First-principles data

tetragonal WRh in P4/mmm by DFT (PBEsol) → elastic constant C13 211.5 GPa, elastic constant C33 539.5 GPa, elastic constant C44 208.5 GPa, Drude plasma energy (mean over directions) 7.234 eV, Drude plasma energy (in the basal plane) 7.447 eV, Drude plasma energy (along c) 6.787 eV
tetragonal Co$_3$SiAl$_2$ in P4/mmm by DFT (PBEsol) → elastic constant C13 158.8 GPa, elastic constant C33 277.6 GPa, elastic constant C44 144.2 GPa, largest spin moment on one atom 0.490 μB, Poisson's ratio (Hill average) 0.278, longitudinal speed of sound in a polycrystal 7.278 km/s